DFT results

According to PBEsol, the point defect Si_Ge in thortveitite-type scandium digermanate (space group C2/m) (substitution level 1/6) has a substitutional energy of -3.49 eV.

According to PBEsol, InAl4As3Sb2 (space group Imm2) has an electron band mass of 0.09 m0.

According to HSE06, Na2BaSiSe4 (space group I-42m) has an E_form of -1.32 eV per atom.

At the r2SCAN+D3(BJ)-ATM+SOC level, the (1 0 0) Sc3InN4 surface (space group Pmmn) (8.0 Å slab) shows a WF of 3.70 eV.

According to HISS, a sheet of magnesium diiodide (space group R-3m) (2-layer stack) has an IP of 7.42 eV.

At the PBEsol level, the (0 1 0) Zn3In surface (space group Cmcm) (12.6 Å slab) shows a WF of 4.15 eV.

At the PBEsol+DMFT level, the point defect Va_Te[0] (next to 2 Cr, 1 In and 1 V) in InCr3VTe8 (space group R3m) (26 atoms per supercell) shows a largest persistent d-electron local moment in the paramagnet of 3.599 μ_B and a max. d-shell μ_inst of 3.792 μ_B.

At the PBEsol level, the (1 0 0) TbIrSi3 surface (space group I4mm) (8.3 Å slab) shows a mean NN distance of 2.462 Å, a film thickness t from the outermost nuclear positions of 6.391 Å and a shortest interatomic distance of 2.280 Å.

At the LDA level, CaOBr (space group C2/m) (remark: doubtful) shows an electron band mass of 1.34 m0.

At the PBEsol level, BaMn3As3 (space group P63/m) shows a magnetic moment per atom of 0.17 μB per atom.

According to r²SCAN, Pd6Bi5AsSb2 (space group P1) (middle pair) (remark: doubtful: it includes the strain energy of another functional's geometry) has a pair association energy (negative favors association) of -0.161 eV.

At the r2SCAN+D3(BJ) level, NbW3S8 (space group R-3m) shows a volume of 18.4 Å³/atom.